ZrSSe/ZrS2 heterobilayer (ZrSSe on top, ordered S-Zr-Se from the bottom) under interlayer sliding from AbC AbC to AbC BcA stacking, stacking notation starts at the bottom, capitals mark anions, common in-plane lattice imposed on the layers / r2SCAN+rVV10 (remark: not checked against measurements) / a-axis lattice constant 3.704 Å / biaxial strain in the ZrS2 layer 0.74 % / biaxial strain in the ZrSSe layer (S-Zr-Se from the bottom) -0.78 % / magnitude of the vacuum-level difference across a freestanding ZrSSe layer on this lattice 0.057 V / change in the electrostatic potential offset (upper vacuum plateau minus lower) -6.3 mV / switchable P_2D (half the absolute change in vertical dipole per area) 0.028 pC/m
parallel bilayer of H-WTe2 on GaS sliding from AbbA BcB to AbbA CaC stacking, stacking notation starts at the bottom, capitals mark anions, common in-plane lattice imposed on the layers / r2SCAN+rVV10 (remark: not checked against measurements) / a-axis lattice constant 3.559 Å / biaxial strain in the GaS layer -0.49 % / biaxial strain of the H-WTe2 layer 0.51 % / change in the electrostatic potential offset (upper vacuum plateau minus lower) 53.3 mV / switchable P_2D (half the absolute change in vertical dipole per area) 0.236 pC/m / interlayer binding energy (in AbbA CaC stacking) 18.17 meV/Å²
HfSSe-on-HfS2 bilayer, with the HfSSe layer ordered S-Hf-Se upward, going from AbC AcB to AbC BaC stacking by sliding, stacking notation starts at the bottom, capitals mark anions, common in-plane lattice imposed on the layers / optB86b-vdW (remark: not checked against measurements) / a-axis lattice constant 3.640 Å / change in the electrostatic potential offset (upper vacuum plateau minus lower) -72.7 mV / switchable P_2D (half the absolute change in vertical dipole per area) 0.322 pC/m
an antiparallel bilayer of GaSe-type AlSe sliding from AbbA BaaB to AbbA CbbC stacking, sites lettered from the bottom, anions in capitals / optB86b-vdW (remark: not checked against measurements) / lattice parameter fixed to that of the isolated monolayer 3.750 Å
4-layer GaSe with AbbA BccB CbbC BccB stacking, sites labeled bottom to top, uppercase for anions and lowercase for cations / rev-vdW-DF2 (remark: not checked against measurements) / lattice parameter fixed to that of the isolated monolayer 3.783 Å / electrostatic potential step Δφ across the slab (vacuum above minus below) -24.3 mV / out-of-plane 2D polarisation (positive upwards) -0.215 pC/m
HfSSe-on-ZrS2 bilayer, with the HfSSe layer ordered Se-Hf-S upward, going from AbC AcB to AbC BaC stacking by sliding, stacking notation starts at the bottom, capitals mark anions, common in-plane lattice imposed on the layers / rev-vdW-DF2 (remark: not checked against measurements) / a-axis lattice constant 3.667 Å / change in the electrostatic potential offset (upper vacuum plateau minus lower) -133.2 mV / switchable P_2D (half the absolute change in vertical dipole per area) 0.590 pC/m
α-In2Se3-type monolayer of In2Se2Te (Se-In-Te-In-Se from the bottom), geometry optimized from a polar guess, CN 4 metal at the bottom and CN 6 metal at the top / r2SCAN+rVV10 (remark: another form is lower than the polar one) / a-axis lattice constant 4.107 Å